Compound  Symmetry  Case  Functional  Calculated largest energy gap near the Fermi level [eV]  Calculated energy gap between occupied and unoccupied states [eV]
Cs2PdBi2  C2/c  Rb substituting for Cs (18-fold site), 1 in 12  DD-PBE0  1.171  1.171